Computed values

| formula | symmetry | case | theory | remark | formation energy with the Fermi level at midgap [eV] |
|---|---|---|---|---|---|
| BaGa4O7 | Pmn21 | Pr on Ba's site, in the growth that favours it most | r2SCAN with HSE06 band edges | - | 0.02 |
| ordered Mg₀.₅Cd₀.₅O | R3m | native Cd interstitial, in the growth environment that most promotes this defect | r2SCAN with HSE06 band edges | further charges may be stable | 0.11 |
| silicon diselenide | P2₁/c | Mn at the Si position, 4e site at (0.12, 0.06, 0.12), most favorable growth conditions for the defect | r2SCAN+rVV10 with HSE06 band edges | - | 0.96 |
| ZnMoTeO₆ | P2₁2₁2 | Nb at the Mo position, in the growth environment that most promotes this defect | r2SCAN+rVV10 with HSE06 band edges | - | 1.19 |
| InTa(PO4)2(SO4) | Cc | Mg on In's site, in the growth that favours it most | r2SCAN with HSE06 band edges | further charges may be stable | 0.56 |
| BaIn₂O₄ | P2₁/c | La at the Ba position, 4e site at (0.25, 0.74, 0.31), most favorable growth conditions for the defect | r2SCAN with HSE06 band edges | further charges may be stable | -0.99 |
| MgSnO3 | R3c | Sn on Mg's site, in the growth that favours it most | r2SCAN with HSE06 band edges | further charges may be stable | -1.71 |
| CuAu-ordered GaSb₀.₅As₀.₅ | - | native Sb interstitial, in the growth environment that most promotes this defect | r2SCAN+rVV10 with HSE06 band edges | - | 3.05 |
| K2NiF4-type strontium orthostannate | I4/mmm | Sb at the Sn position, in the growth environment that most promotes this defect | r2SCAN with HSE06 band edges | - | -0.57 |
| Ba₄B₂ON₄ | Cmce | La at the Ba position, 8f site at (0, 0.19, 0.31), most favorable growth conditions for the defect | r2SCAN with HSE06 band edges | further charges may be stable | -0.33 |
| Ga₃O₃(PO₄) | R3m | Cl at the O position, Wyckoff position 9b at (0.21, 0.79, 0.77), most favourable chemical potential limit for the defect | r2SCAN with HSE06 band edges | - | 0.61 |
| PoO2 | Fm-3m | Ta on Po's site, in the growth that favours it most | r2SCAN with HSE06 band edges | further charges may be stable | -0.75 |
| hafnium oxysulfide | P2₁3 | Fe at the Hf position, in the growth environment that most promotes this defect | r2SCAN with HSE06 band edges | - | 2.00 |
| BaCa₂MgSi₂O₈ | P3̄ | K at the Ba position, in the growth environment that most promotes this defect | r2SCAN with HSE06 band edges | further charges may be stable | -0.70 |
| calcium pyrovanadate | C2/m | Si at the vanadium position, in the growth environment that most promotes this defect | r2SCAN with HSE06 band edges | further charges may be stable | 1.14 |
| HfGe₂O₆ | C2/c | Ge on the Hf site, in the growth environment that most promotes this defect | r2SCAN with HSE06 band edges | - | 0.95 |